Calculated properties

CuAgAs2S2 (Pmc2_1, #26) by PBEsol => calculated Eg 0.0 eV